First-principles data

r2SCAN+rVV10 with HSE06 band edges gives NaAlF4(010) on an YF3(010) substrate a valence band discontinuity ΔEv (positive if higher in NaAlF4) of 0.309 eV and a conduction band discontinuity ΔEc (positive if higher in NaAlF4) of -0.712 eV.